First-principles data

compound, space group, method, result
KRhPu2S4, Cmcm, r2SCAN, NN Rh–S separation 2.32 Å; NN Pu–S separation 2.74 Å; NN K–S separation 3.15 Å
EuI3 (europium(III) iodide), Cmcm, r²SCAN+rVV10, NN Eu–I separation 3.15 Å
ZrTaB3, Cmcm, r2SCAN, shortest B–B distance 1.83 Å; NN Ta–B separation 2.42 Å; NN Zr–B separation 2.51 Å
CaCu2As2, I4/mmm, r2SCAN, NN Cu–As separation 2.45 Å; NN Ca–As separation 3.18 Å
AgTaWO6, P-31c, r2SCAN, NN W–O separation 1.92 Å; NN Ta–O separation 1.99 Å; NN Ag–O separation 2.46 Å
Y3NiGa2, Pnma, r2SCAN, NN Ni–Ga separation 2.51 Å; NN Y–Ni separation 2.88 Å
RbLiHfO3, Cmcm, r2SCAN, NN Li–O separation 1.86 Å; NN Hf–O separation 2.11 Å; NN Rb–O separation 2.88 Å
V6Cr5Al, Immm, r2SCAN, NN V–Cr separation 2.50 Å; NN V–Al separation 2.61 Å
RbAg3Cd(CN)6, P312, r2SCAN, NN C–N separation 1.16 Å; NN Ag–C separation 2.04 Å; NN Cd–N separation 2.33 Å; NN Rb–N separation 3.02 Å
BaBeNpN3, P-1, r2SCAN, NN Be–N separation 1.63 Å; NN Np–N separation 2.05 Å; NN Ba–N separation 2.79 Å
ScZr2Fe, Imm2, r2SCAN, NN Zr–Fe separation 2.59 Å; NN Sc–Fe separation 2.68 Å
LaInS3, P2_1/m, r²SCAN+rVV10, NN In–S separation 2.45 Å; NN La–S separation 2.83 Å
Cr2Rh5Ir, Amm2, r2SCAN, NN Cr–Ir separation 2.64 Å; NN Cr–Rh separation 2.64 Å
TbIr3B2, P6/mmm, r2SCAN, NN Ir–B separation 2.22 Å; shortest Tb–Tb distance 3.12 Å
LiSr4Si4N8F, P4nc, r2SCAN, NN Si–N separation 1.71 Å; NN Li–F separation 2.05 Å; NN Sr–F separation 2.55 Å
K3Ca2WO6, C2/m, r²SCAN+U, NN W–O separation 1.95 Å; NN Ca–O separation 2.33 Å; NN K–O separation 2.64 Å